Computed values

Compound & Symmetry & System & Functional & Remark & Result \\
\hline
BiAg$_{5}$Mg$_{4}$ & P4/mmm, No. 123 & Pb dopant on a Bi site ($\mathrm{Pb_{Bi}}$), 1/4 substitution & SG4 & doubtful & density of states within about 0.4 eV of the Fermi level 0.274 states/eV per atom \\
MgRhCo2C & Pmmm & Li substituting for Mg, 1 in 6 & PBEsol+DMFT & - & largest lasting moment of a d shell in the paramagnet 0.595 μB; largest instantaneous moment of a d shell 1.499 μB \\